Simulation summary

Within r2SCAN+D3(BJ), WSTe (P63mc) is found to have a lattice constant a of 3.343 Å, a lattice constant c of 13.16 Å, a density of 8.961 g/cm³ and a mean distance to the nearest neighbour of 2.522 Å. Within PET-MAD-S 1.6 (machine-learned potential), Br3Cl3CsPtRb (R3m, #160) is found to have an energy of formation of -1.4 eV/atom.